Calculated properties

α-cristobalite SiO2(101) surface with 4.9 single silanol groups per nm², band of the rock of CH3 bonded to Si (the highest in wavenumber of 3 such; 3 modes per cell) at the reacting site before the step O-SiMe3* + SiH(NMe2)3 → O-SiH(NMe2)2* + SiMe3(NMe2) (earlier: SiMe3(NMe2) binds at O-H and loses NMe2 as HNMe2), 1.6 nm² supercell; GGA-PBEsol (remark: not checked against measurements; rough, from few k-points); integrated IR absorption intensity per cell, summed over both in-plane polarisations: 380 km/mol